Computed values

With r²SCAN+rVV10, we obtain for a surface Ga atom (bonded to 3 As, and to S of the adsorbate; 0.4 Å below the adsorbate-free surface's top heavy atom) beside intact adsorbed H2S on GaAs(110) (clean surface) (coverage 0.74 per nm²) a length of the shortest gallium–arsenic bond of 2.44 Å, a length of the longest gallium–arsenic bond of 2.45 Å and a d(Ga–S_ads) of 2.51 Å.